cubic NaCu<sub>2</sub> (Fd-3m, #227) | PBEsol | formation energy per atom 0.16 eV/atom
tetragonal CaZnO<sub>2</sub> (I4<sub>1</sub>/amd, #141) | LAK | formation energy per atom -2.43 eV/atom
hexagonal MoReSe<sub>4</sub> (P-6m2, #187) | SevenNet-0 (machine-learned potential) (remark: doubtful: it includes the strain energy of another functional's geometry) | formation energy per atom -0.39 eV/atom
Hf2SnO6 (P-3m1) | optB88-vdW (remark: doubtful: it includes the strain energy of another functional's geometry) | formation energy per atom -3.11 eV/atom
trigonal PbSiGe<sub>2</sub> (P3m1, #156) | PBEsol | formation energy per atom 0.26 eV/atom
YScAlN3 (P3m1) | r2SCAN (remark: doubtful: it includes the strain energy of another functional's geometry) | formation energy per atom -1.68 eV/atom
hexagonal CoCu (P6<sub>3</sub>/mmc, #194) | BLYP | formation energy per atom 0.14 eV/atom
NbSn2Te6 (C2/m) | optB88-vdW (remark: doubtful: it includes the strain energy of another functional's geometry) | formation energy per atom -0.13 eV/atom
trigonal MgCdZnS<sub>3</sub> (P3m1, #156) | WC | formation energy per atom -0.96 eV/atom
tetragonal SnO<sub>2</sub> (P4<sub>2</sub>/nmc, #137) | r2SCAN (remark: doubtful: it includes the strain energy of another functional's geometry) | formation energy per atom -1.70 eV/atom; vs observed: SnO2 (tetragonal, P42/mnm): formation enthalpy = -577.63 kJ/mol (298 K)
trigonal Cd<sub>2</sub>ZnTe<sub>3</sub> (P3m1, #156), ordered, space group P3m1, 17% unlike pairs | MACE-MPA-0 (machine-learned potential) | formation energy per atom -0.48 eV/atom
monoclinic HfZrBr<sub>8</sub> (P2, #3) | PBE+D3(BJ) | formation energy per atom -1.63 eV/atom
orthorhombic AgCuIn<sub>2</sub>Se<sub>4</sub> (Aem2, #39) | PBEsol+D3(BJ) (remark: doubtful: it includes the strain energy of another functional's geometry) | formation energy per atom -0.24 eV/atom
NiWF6 (R-3) | PBE (remark: doubtful) | formation energy per atom -2.04 eV/atom
tetragonal SnCuO<sub>2</sub> (P4mm, #99) | optB88-vdW | formation energy per atom -1.05 eV/atom
RuCuAl4 (P4/mmm) | PBE | formation energy per atom -0.29 eV/atom
cubic VNiSi (F-43m, #216) | LDA (remark: doubtful: it includes the strain energy of another functional's geometry) | formation energy per atom -0.36 eV/atom
trigonal TiSnS<sub>2</sub>Se<sub>2</sub> (P3m1, #156) | LDA (remark: doubtful: it includes the strain energy of another functional's geometry) | formation energy per atom -0.86 eV/atom
rhombohedral Ta<sub>3</sub>Mo<sub>3</sub>ZnGe (R3, #146) | PBEsol (remark: doubtful: it includes the strain energy of another functional's geometry) | formation energy per atom -0.12 eV/atom
trigonal CrW<sub>3</sub>CN<sub>3</sub> (P3m1, #156) | r2SCAN (remark: doubtful: it includes the strain energy of another functional's geometry) | formation energy per atom -0.24 eV/atom
orthorhombic Pb<sub>3</sub>ZrSn<sub>2</sub>O<sub>9</sub> (Pmm2, #25) | LDA (remark: doubtful: it includes the strain energy of another functional's geometry) | formation energy per atom -2.14 eV/atom
SnGaSbS4 (I-4m2) | PBE (remark: doubtful: it includes the strain energy of another functional's geometry) | formation energy per atom -0.27 eV/atom
BaBiO2Br (I4mm) | SCAN (remark: doubtful: it includes the strain energy of another functional's geometry) | formation energy per atom -2.01 eV/atom
orthorhombic InGa<sub>3</sub>P<sub>3</sub>As (Amm2, #38) | PBE+D3 | formation energy per atom -0.36 eV/atom